r2SCAN+rVV10 predicts that CsGaI$_4$ (space group I-4) has a mean Bader basin volume V$_{Bader}$ of Cs of 41.9 Å³, a mean Bader basin volume V$_{Bader}$ of Ga of 15.2 Å³ and a mean Bader basin volume V$_{Bader}$ of I of 50.5 Å³. r2SCAN meta-GGA predicts that ZnAl2SeS3 (space group P1) has a volume per atom of 21.7 A^3/atom. r2SCAN meta-GGA predicts that Sr$_4$Pt$_4$Si (space group P4$_2$/n) has a mean Bader basin volume V$_{Bader}$ of Sr of 20.5 Å³, a mean Bader basin volume V$_{Bader}$ of Pt of 35.2 Å³ and a mean Bader basin volume V$_{Bader}$ of Si of 11.3 Å³. r2SCAN+rVV10 gives Fr$_2$NaInSb$_2$ (space group Ibam) an electron occupation of the 5s subshell per indium atom of 1.2, an occupied In 5s band center relative to the valence band maximum of -5.38 eV, an electron occupation of the 5p subshell per indium atom of 1.9, an electron occupation of the 5s subshell per antimony atom of 1.7, an occupied Sb 5s band center relative to the valence band maximum of -8.28 eV and an electron occupation of the 5p subshell per antimony atom of 4.2. r2SCAN meta-GGA gives Mg$_8$ZnN$_6$ (space group P6$_3$/mcm) a single-crystal elastic constant C11 of 233 GPa, a single-crystal elastic constant C12 of 99.1 GPa, a single-crystal elastic constant C13 of 50.2 GPa, a single-crystal elastic constant C33 of 226 GPa and a single-crystal elastic constant C44 of 82.9 GPa. r2SCAN+rVV10 shifted to the HSE06 gap gives RbOsCl$_6$ (space group R-3m) a calculated offset of the absorption onset above the band gap of 0.05 eV, a threshold energy for direct absorption of 10 per micrometer of 2.34 eV, a direct contribution to the absorption coefficient at 589 nm of 0.00 per μm and an ideal solar cell efficiency η (thickness L = 0.5 μm, direct absorption) of 17.2 %. r2SCAN meta-GGA predicts that Sc2ZrTiP4 (space group P2/m) has a N_3d(E$_F$) of Sc in states/(eV·Sc atom) of 0.38, a N_4d(E$_F$) of Zr in states/(eV·Zr atom) of 0.73, a N_3d(E$_F$) of Ti in states/(eV·Ti atom) of 1.60 and a N_3p(E$_F$) of P in states/(eV·P atom) of 0.12. r2SCAN+U gives RbSrMnO$_4$ (space group P2$_1$2$_1$2$_1$) a magnetic moment on the manganese atom of 1.54 μB. r2SCAN meta-GGA predicts that CaGdCuSe2S (space group Cmcm) has an electron occupation of the 5d subshell per gadolinium atom of 2.0, an electron occupation of the 4f subshell per gadolinium atom of 7.1, an occupied Gd 4f band center relative to the valence band maximum of -4.88 eV, an electron occupation of the 3d subshell per copper atom of 9.7, an occupied Cu 3d band center relative to the valence band maximum of -1.98 eV and an electron occupation of the 4p subshell per selenium atom of 4.9. r2SCAN meta-GGA gives Hf$_6$IrIn$_2$ (space group P-62m) a mean Bader basin volume V$_{Bader}$ of Hf of 18.2 Å³, a mean Bader basin volume V$_{Bader}$ of Ir of 27.5 Å³ and a mean Bader basin volume V$_{Bader}$ of In of 27.6 Å³. r2SCAN meta-GGA gives Ag$_3$In$_2$Ga$_5$ (space group C2/c) an E$_{form}$ of 0.06 eV atom⁻¹. r2SCAN meta-GGA predicts that CaPt$_3$Si$_2$ (space group C2/m) has a mean Bader basin volume V$_{Bader}$ of Ca of 12.5 Å³, a mean Bader basin volume V$_{Bader}$ of Pt of 21.7 Å³ and a mean Bader basin volume V$_{Bader}$ of Si of 11.6 Å³.